First-principles data

Calculations on a (100)-oriented EuFCl surface in P4/nmm (10.1 Å film) with HSEsol yield an electron affinity of 1.25 eV.
Calculations on the (100) facet of rubidium nickel arsenide Rb2NiAs2 in Cmcm (13.5 Å film) with HISS yield an electron affinity of 2.11 eV.
Calculations on the (010) surface of ThTlTe2Br in P21/m (6.7 Å film) with PBEsol yield an electron affinity of 4.12 eV.
Calculations on the (110) surface of NaTaN2 in I-42d (3.8 Å film) with PBEsol yield an electron affinity of 3.01 eV.
With PBEsol, we obtain for a (11-20)-oriented KClF6 surface in R-3 (7.5 Å film) an electron affinity of 5.13 eV.
Calculations on an isolated sheet of Bi2Sb3GaTe9 in Cm (2 layers) with r2SCAN+D4 (remark: doubtful) yield an electron affinity of 4.79 eV.
Calculations on the (100) facet of calcium yttrium silver sulfide CaYAgS3 in P2_1/m (14.6 Å film) with HISS yield an electron affinity of 4.17 eV.
With PBEsol, we obtain for a (11-20)-oriented LaSrAsS surface in R3m (4.3 Å film) an electron affinity of 2.33 eV.
With HSE06, we obtain for an isolated sheet of Bi2STeI2 (remark: doubtful) an electron affinity of 4.64 eV.
Calculations on the (11-20) facet of cesium iron gallium fluoride CsFeGaF6 in P312 (8.1 Å film) with HISS yield an electron affinity of 2.12 eV.
With r2SCAN, we obtain for an isolated sheet of SiS (silicon monosulfide) in Cmc2_1 (2 layers) an electron affinity of 4.70 eV.
Calculations on the (110) facet of magnesium cadmium telluride MgCd2Te3 in Cmc2_1 (13.5 Å film) with HSE06 yield an electron affinity of 3.50 eV.